Calculated properties

wurtzite AlN, Ti incorporated on the Al sublattice next to Zr incorporated on the Al sublattice (Ti<sub>Al</sub>–Zr<sub>Al</sub>), charge 0, spin 1, about Cs symmetry, nucleus: Al with 4 N at 1.83 to 1.90 Å, 3.23 Å from the atom with the most spin, mean of 2 alike
functional: r2SCAN on HSE06 geometries
remark: the ground state is unsure; the isotropic part lacks core polarization
isotropic ²⁷Al hyperfine coupling a: 16.1 MHz
axial ²⁷Al hyperfine coupling b (A∥ = a + 2b): 1.17 MHz